Computed values

trigonal AlCoIr2 in P3m1, (11-20) face, t_film = 5.4 Å by DFT (r2SCAN) => density of states within about 0.2 eV of the Fermi level 0.843 states/eV per atom, spin polarisation near the Fermi level 3.94 %, largest spin moment on one atom 1.922 μB
CaTl3 in Pm-3m by vdW-DF-C09 => density of states within about 0.2 eV of the Fermi level 0.570 states/eV per atom, mean Fermi velocity 8.753 10⁵ m/s